First-principles data

Q: What does r2SCAN with a full core hole give for an O atom (neighbours Ga at 1.91 Å (which has 4 O), Ga at 1.96 Å (5 O), Ga at 1.97 Å (3 O), In at 2.47 Å (6 O); 3.25 Å from the defect) at an O vacancy (charge 0; the missing O was bonded to 1 Ga and 3 Zn; nearest metals Ga at 1.5 Å, Zn at 1.5 Å, Zn at 2.6 Å, Zn at 2.7 Å and Ga at 3.6 Å) in amorphous InGaZnO4 (remark: such values missed their lab check; a learned potential made the glass)?
A: The shift of the onset of the O K-edge absorption (relative to the same atom without the defect) is -0.12 eV and the shift of the centroid of the O K-edge absorption (relative to the same atom without the defect) is -0.06 eV.